{"compound": "NaInTe2", "space_group": "I4/mcm", "method": "an independent-particle absorption spectrum (r2SCAN+rVV10, shifted to HSE06's gap)", "Δn(ω→0) in the IPA": 0.316, "polarization anisotropy of the absorption onset [eV]": 0.19, "zero-frequency IPA refractive index n(0)": 2.86, "IPA optical dielectric constant": 8.20, "theoretical maximum solar cell efficiency for a film 50 nm thick [%]": 5.6, "calculated blueshift of the optical absorption onset from the electronic band gap [eV]": 1.00}